Simulation summary

Q: What does r²SCAN+rVV10 give for initially clean monoclinic HfO2(-111) with 5.3 × 10¹⁴ O atoms per cm² replaced, each by 2 F atoms (1.31 nm² slab cell) (remark: from a provisional projection)?
A: The mean ICOHP in the starting surface of the hafnium–oxygen back bonds that remain intact, surface Hf subsequently bonded to 2 added F is -4.68 eV and the bond-averaged ICOHP for intact back bonds from surface Hf with 2 added F to neighboring O, after modification is -4.53 eV.

Task: estimate the r²SCAN+rVV10 result for S-substituted amorphous InGaZnO4 (3.4 O/nm² replaced, initially bare surface) (1.16 nm² slab cell) (remark: from a provisional projection; one patch of a glass that a learned potential made).
Answer: mean ICOHP in the starting surface of the zinc–oxygen back bonds that remain intact, surface Zn subsequently bonded to 1 added S -1.80 eV and bond-averaged ICOHP for intact back bonds from surface Zn with 1 added S to neighboring O, after modification -1.78 eV